When rhombohedral Nb2Co3Cu (R-3m) is calculated with DFT-PBEsol, the unit-cell parameter a is 4.770 angstrom, the cell length c is 11.41 angstrom, the ρ is 9.444 g/cm³ and the avg. NN distance rNN is 2.478 angstrom.